{"formula": "antipolar orthorhombic (Pbca) ZrO2 with La on 6.25% of the cation sites and compensating vacancies on 1.56% of the O sites, with the dopants filling adjacent cation planes in turn, normal to the polar phase's c axis", "case": "variable-cell relaxation to zero stress, Zr30La2O63 supercell", "xc": "HSE06 on r2SCAN+rVV10 geometries", "remark": "not checked against measurements", "calculated band gap (counting any defect levels) [eV]": 4.83}
{"formula": "MoP (molybdenum phosphide)", "sg": "P-6m2", "case": "freestanding 1.75-nm-thick (0001)-oriented thin film, conduction along [11-20] at 300 K, 11 layers of atoms, each face ending in molybdenum", "xc": "RPBE on rescaled r2SCAN geometries", "remark": "not checked against measurements", "ballistic conductance per width [G₀/nm]": 13.5, "ballistic conductance per cross-sectional area [×10¹⁵ S/m²]": 0.596, "ratio to the bulk's ballistic conductance per area": 0.987, "ratio to the bulk's conductivity (at the same constant relaxation time)": 0.638}
{"formula": "InGaZnO4 (indium gallium zinc oxide)", "sg": "P2/m", "case": "Rh substituting for Ga (Rh(Ga)), cation-ordered cell, M = 2 μB at charge 0, M = 1 μB at charge -1", "xc": "hybrid DFT (HSE06)", "remark": "such barriers missed their lab check, and real ones can be far lower", "classical capture barrier from the configuration-coordinate curves (electron capture at charge 0) [eV]": 0.22, "Marcus capture barrier (electron capture at charge 0) [eV]": 0.21, "Marcus capture barrier (hole capture at charge -1) [eV]": 0.94}
{"formula": "stack of α-In2Se3-type In2S3 (fourfold side down), α-In2Se3-type In2S3 (fourfold side up) and α-In2Se3-type In2S3 (fourfold side down) (bottom to top) in AbBcA BcAaB AbBcA stacking", "case": "stacking notation starts at the bottom, capitals mark anions", "xc": "optB86b-vdW", "remark": "not checked against measurements", "mean electrostatic potential at layer 2's atoms minus layer 1's (from the bottom) [mV]": 5.4, "mean electrostatic potential at layer 3's atoms minus layer 2's (from the bottom) [mV]": -16.4}
{"formula": "iron-doped HfO2 in the polar Pca2_1 phase, Fe on 6.25% of cation sites with compensating V_O on 1.56% of O sites", "case": "zero external stress, one special quasi-random Hf30Fe2O63 cell, domain-wall-free switching with interchange of the spacer and polar layers", "xc": "r2SCAN+rVV10", "remark": "this method missed its lab check; another path to the same state is lower; real films switch at far lower fields", "intrinsic coercive field from the path's steepest slope (forward) [MV/cm]": 15.6, "intrinsic coercive field from the path's steepest slope (backward) [MV/cm]": 13.5}
{"formula": "single Ru adatom at a B-type step on Ru(0001)", "xc": "DFT-PBEsol", "remark": "functionals disagree on its spin", "energy at the step's foot relative to the terrace [eV]": -0.710}
{"formula": "a free-standing (111) film of 5 cation layers cut from polar orthorhombic (Pca21) HfO2", "case": "polar axis c, with 1 × (Cl⁻ added on the positive face and H⁺ added on the negative face) per 45 Å² cell", "xc": "r2SCAN+rVV10", "remark": "not checked against measurements", "mean bond length of O bound to 4 cations (at the polarization's positive face) [Å]": 2.17, "mean Bader charge of O bound to 4 cations (at the polarization's positive face) [e]": -1.34}
{"formula": "amorphous Al2O3 film surface with an areal OH density of 7.2/nm²", "case": "MoCl5 adsorbed on a full inhibitor layer of (dimethylamino)trimethylsilane (bound by SiMe3(NMe2) + H* → SiC3H9* + C2H7N; 2.7 per nm²), less one molecule per cell,, surface cell area 1.11 nm²", "xc": "optB88-vdW//r2SCAN+rVV10", "remark": "not checked against measurements; one patch of a glass that a learned potential made; the slab has a lower form", "molecular adsorption energy (negative if bound) [eV]": -1.56}
{"formula": "diamond cubic Si", "case": "Re at a substitutional site (Re(Si)), charge 0, spin 1/2, about D2d symmetry, nucleus: Si with 4 Si at 2.35 to 2.37 Å, 3.86 Å from the atom with the most spin, mean of 4 alike", "xc": "DD-PBE0 on HSE06 geometries", "remark": "a mean over unlike nuclei or directions; the isotropic part lacks core polarization", "isotropic ²⁹Si hyperfine coupling a [MHz]": -7.48, "axial ²⁹Si hyperfine coupling b (A∥ = a + 2b) [MHz]": -1.23}
{"formula": "amorphous In-Ga-Zn oxide (In:Ga:Zn = 3:2:1)", "case": "O atom (bonded to 1 In, 1 Ga and 1 Zn; 2.85 Å from the defect) at an O vacancy holding two H (charge +2; as one H on metal and a hydroxyl; the missing O was bonded to 2 In, 1 Ga and 1 Zn; nearest metals Ga at 1.9 Å, Zn at 2.4 Å, In at 2.7 Å, In at 3.0 Å and In at 3.7 Å)", "xc": "HSE06 on r2SCAN geometries", "remark": "such values missed their lab check; a learned potential made the glass", "quadrupole coupling C_Q of ¹⁷O [MHz]": 5.55}
{"formula": "gas-phase reaction Ga(OAc)3 → Ga(OAc)2 + OAc", "xc": "a collision-limit estimate on ωB97M-V//PBE0-D3(BJ)", "remark": "not checked against measurements", "log10 of an upper bound on the high-pressure rate constant in s⁻¹ (200 °C)": -29.7, "log10 of an upper bound on the high-pressure rate constant in s⁻¹ (300 °C)": -21.0, "log10 of an upper bound on the high-pressure rate constant in s⁻¹ (400 °C)": -14.9}
{"formula": "formation of [Ni(C6H4NO2)(H2O)4]⁺ from [Ni(H2O)6]²⁺ and C6H4NO2⁻ with release of 2 H2O in aqueous solution", "case": "ligand, in any protonation state: picolinate", "xc": "PBE0-D3(BJ)/SMD//B3LYP-D4 with no outer waters", "remark": "the same calculation in ωB97M-V/SMD missed its lab check; the method's mean absolute error on like measurements is 8.8 log units", "log10 of the binding constant at 25 °C": 14.1}
{"formula": "H_i defect in amorphous In-Ga oxide, cation ratio In:Ga = 1:2", "case": "E_F − E_CBM = 0, Δμ = 0 with respect to ½H2", "xc": "hybrid DFT (HSE06)", "remark": "a learned potential made the glass; not checked against measurements", "standard deviation over sites of the formation energy (charge +1) [eV]": 0.28, "standard deviation over sites of the formation energy (charge -1, counting only the hydride at -1) [eV]": 0.29}
{"formula": "perovskite CaTiO3:Zr (1 Zr_Ti per 8 f.u.)", "case": "fully relaxed, space group P1", "xc": "DFT (LDA)", "remark": "not checked against measurements", "calculated band gap [eV]": 2.43}
{"formula": "CuAu-ordered GaAlAs2", "case": "Ta substituting for Al (Ta(Al)), atomically ordered alloy", "xc": "DD-RSH-CAM", "zero phonon line (electron capture at charge +1) [eV]": 1.20, "relaxation energy (electron capture at charge +1) [eV]": 0.11, "emission peak if radiative (electron capture at charge +1) [eV]": 1.10, "emission width at 300 K (electron capture at charge +1) [eV]": 0.17}
{"formula": "antipolar orthorhombic (Pbca) Hf0.5Zr0.5O2", "case": "clamped to the polar phase's (001) plane at +1% biaxial strain, in its own lowest orientation, one quasi-random Hf16Zr16O64 cell", "xc": "HSE06 on r2SCAN+rVV10 geometries", "remark": "not checked against measurements", "energy relative to the polar Pca21 film [meV per formula unit]": -10.7}
{"formula": "CaNi2Si", "sg": "P63/mmc", "case": "r2SCAN structure", "xc": "LAK + Boltzmann transport with a constant mean free path", "remark": "not checked against measurements", "transverse orbital magnetoresistance Δρ/ρ (averaged over three axes, with field times mean free path at 100 T nm) [%]": 1.8, "transverse orbital magnetoresistance Δρ/ρ (averaged over three axes, with field times mean free path at 1000 T nm) [%]": 23, "longitudinal orbital magnetoresistance Δρ/ρ (averaged over three axes, with field times mean free path at 100 T nm) [%]": 1.1, "longitudinal orbital magnetoresistance Δρ/ρ (averaged over three axes, with field times mean free path at 1000 T nm) [%]": 10}
{"formula": "B substituting for one Sc atom at a depth of 2.6 Å in Al/Sc-terminated Al3Sc(111)", "case": "relaxed B position: off-site", "xc": "rev-vdW-DF2", "height of B above the clean surface's top atoms [Å]": -1.31, "displacement of B from the lattice site [Å]": 1.83, "distance from B to the nearest Al [Å]": 2.18, "distance from B to the nearest Sc [Å]": 2.36, "Bader charge of B [e]": -2.83, "largest displacement of a host atom [Å]": 1.11}
{"formula": "the gas-phase dissociative electron attachment e⁻ + GaH2(NHtBu) → GaH(NHtBu) + H⁻", "xc": "ωB97M-V//ωB97X-D3(BJ)", "remark": "not checked against measurements", "thermochemical threshold energy at 0 K [eV]": 2.70}
{"formula": "ferroelectric LiNbO3", "case": "As interstitial (As(i))", "xc": "r2SCAN with HSE06 band edges", "remark": "a lower state may be missing; a charge may not be stable; the host's gap is unsure; the guest may have taken a host atom's site", "transition level above valence band (+3/-1) [eV]": 4.16, "transition level below conduction band (+3/-1) [eV]": 0.87}
{"formula": "β-Si3N4", "sg": "P63/m", "case": "Sn on Si's site, charge -2, Sn relaxed off the site, like an interstitial beside a vacancy, no free-carrier scattering, 1e20 defects/cm³, averaged over directions", "xc": "r2SCAN + T-matrix and Boltzmann transport", "remark": "this method missed its lab check on dopants that give free carriers; the defect's scattering is probably a little low; this method makes the pure crystal's conductivity far too high", "lattice thermal conductivity at 300 K (free paths limited by boundaries to 20 nm) [W/(m K)]": 15.8, "lattice thermal conductivity at 300 K (free paths limited by boundaries to 100 nm) [W/(m K)]": 27.3, "lattice thermal conductivity at 300 K (free paths limited by boundaries to 1000 nm) [W/(m K)]": 40.8}
{"formula": "Al(CH3)Cl2(a) → AlCl2(a) + CH3(a) at the Al-terminated Al3Ta(110) surface", "xc": "optB88-vdW//rev-vdW-DF2", "remark": "the same calculation in rev-vdW-DF2 missed its lab check; the saddle has no imaginary mode on a rigid slab", "activation barrier from the adsorbed reactant [eV]": 0.89, "energy of the transition state relative to the gas-phase reactant [eV]": -1.11}
{"formula": "the gas-phase dissociation Mg(iPr-amd)2⁺ → Mg(iPr-amd) + iPr-amd⁺ (rearranged)", "case": "iPr-amd: N,N'-diisopropylacetamidinato", "xc": "ωB97M-V//ωB97X-D3(BJ)", "remark": "not checked against measurements", "dissociation energy at 0 K [eV]": 3.39}
{"formula": "Co(0001) with adsorbed BH2Cl", "xc": "RPBE//rev-vdW-DF2", "remark": "the same calculation in rev-vdW-DF2 missed its lab check on binding energies", "harmonic free energy of adsorption at 10 Pa (200 °C) [eV]": 0.13, "harmonic free energy of adsorption at 10 Pa (300 °C) [eV]": 0.39, "harmonic free energy of adsorption at 10 Pa (400 °C) [eV]": 0.64}
{"formula": "amorphous SiO2 after drying, with 1.4 free OH/nm² and exposed, strained Si centers", "case": "C atom (bonded to 3 H and C) of intact adsorbed butanal, surface concentration Γ = 0.69 nm⁻²", "xc": "PBEsol ΔSCF on r2SCAN+rVV10 geometries", "remark": "its lab check passed, but had no case like this; one small patch, and a learned potential made the glass; the surface is metastable, as it has a lower form; at best metastable, as a reacted form is lower", "core-level C 1s binding energy (from the vacuum level of the adsorbate-free surface, calibrated to one measured line) [eV]": 291.12}
{"formula": "single gas-phase pair of neutral Cd and I atoms", "case": "b = 0 trajectory on the lowest electronic state found, as a function of relative translational energy", "xc": "scalar-relativistic ωB97M-V", "remark": "not checked against measurements", "distance of closest approach (at 1000 eV) [Å]": 0.731, "distance of closest approach (at 3000 eV) [Å]": 0.527}
{"formula": "wurtzite AlN", "sg": "P63mc", "case": "C on Al's site, charge +1, atom: C with 4 N at 1.57 to 1.59 Å, part of the defect", "xc": "HSE06 ΔSCF on r2SCAN geometries", "remark": "such values missed their lab check", "core-level C 1s binding-energy shift (relative to C on N's site at charge -1) [eV]": 9.56}
{"formula": "2H-WSe2 (P63/mmc) with 12.5% of the W atoms replaced by Ta (2.0×10²¹ cm⁻³)", "case": "ordered uncharged dopants in a bulk layered crystal, r2SCAN+rVV10-optimized lattice of the undoped material, spin-orbit effects ignored", "xc": "LAK on r2SCAN+rVV10 geometries", "remark": "the same calculation in HSE06 missed its lab check", "optical effective mass along c (undoped host with as many holes in rigid bands) [m_e]": 1.44, "optical effective mass perpendicular to c (undoped host with as many holes in rigid bands) [m_e]": 0.738}
{"formula": "In-Ga-Zn oxide (amorphous, 2:1:2 metal atomic ratio)", "case": "O atom (bonded to 2 In and 1 Ga; 3.36 Å from the defect) at an O vacancy (charge 0; the missing O was bonded to 1 In, 1 Ga and 1 Zn; nearest metals Ga at 1.6 Å, Zn at 1.6 Å, In at 2.0 Å, In at 3.5 Å and Ga at 3.6 Å)", "xc": "DFT (r2SCAN)", "remark": "such values missed their lab check; a learned potential made the glass", "quadrupole coupling C_Q of ¹⁷O [MHz]": 5.28, "field-gradient asymmetry η": 0.43}
{"formula": "Y-substituted Al0.75Sc0.25N in the layered hexagonal phase, kept flat, with Y at 16.7% cation-site occupancy", "case": "wz (0001) in-plane lattice, ε_∥ = 0%, 1 SQS, Al28Sc12Y8N48", "xc": "r2SCAN+rVV10", "effective coordination number of N": 3.4, "mean bond length of N [Å]": 1.937}
{"formula": "clean Si(001)-(2×1) with one Ge substituted at the closest like top-layer site that is not bonded to the reaction site", "case": "reaction GeH4(g) → GeH3* + H* (dissociative adsorption) at the two atoms of one dimer (bare Si and bare Si), 2.36 nm² supercell", "xc": "RPBE//r2SCAN+rVV10", "remark": "r2SCAN+rVV10 missed its lab check on barriers", "activation barrier (from the adsorbed state) [eV]": 0.27, "transition-state energy (relative to the separated reactants) [eV]": 0.34, "reverse barrier [eV]": 2.11, "overall barrier (largest rise from any state to a later one) [eV]": 0.34}
{"formula": "aqueous cleavage of the Si-O bond of Si-OH at a corner of the cage Si4O6, whose other corners bear H (a cluster model of SiO2) by H3PO4", "case": "associative pathway, 3 additional explicit waters, etchant concentration 1 mol/L", "xc": "ωB97M-V/SMD//B3LYP-D4", "remark": "this method missed its lab check", "Gibbs energy barrier at 25 °C (largest rise from the reactants or any minimum reached first) [kJ/mol]": 52.6, "log10 of the Eyring rate per bond in s⁻¹ (25 °C, 1 mol/L of etchant)": 3.6, "log10 of the second-order Eyring rate constant per bond in L mol⁻¹ s⁻¹ (25 °C, dilute limit)": 3.6}